Calculated properties

BaTe2 (No. 140), holes in the valence band by HSE06+SOC → Seebeck coefficient at 300 K (doping 1e+18 per cm³) 409 μV/K, Seebeck coefficient at 300 K (doping 1e+19 per cm³) 218 μV/K, Seebeck coefficient at 300 K (doping 1e+20 per cm³) 74 μV/K, Seebeck coefficient at 300 K (doping 1e+21 per cm³) 24 μV/K